Calculated properties

With RPBE//rev-vdW-DF2, we obtain for the reaction SiH3N(C(CH3)(NCH3))(CH3)* → SiH2N(C(CH3)(NCH3))(CH3)* + H* on Ru(10-11) (remark: it probably has a faster way to split; no saddle, as the path falls straight to the products; a reactant or product has no intact minimum) an energy of the proposed path's top relative to the gas-phase reactant of -1.67 eV.